revTPSS predicts that NbO2 [C2/m] (remark: doubtful: it includes the strain energy of another functional's geometry) has an energy relative to the I41/a structure of 34.24 meV/atom.